r2SCAN+rVV10 gives the band of the bend of OH bonded to Hf and Si (the lower in wavenumber of 2 such; one mode per cell) at the reacting site after the step O-H* + HfCl4 → O-HfCl3* + HCl on α-quartz SiO2(10-10) with 7.6 vicinal silanols per nm² (1.3 nm² cell) (remark: such values missed their lab check in r2SCAN+rVV10; the product may have lower forms) a harmonic wavenumber of 1004 cm-1.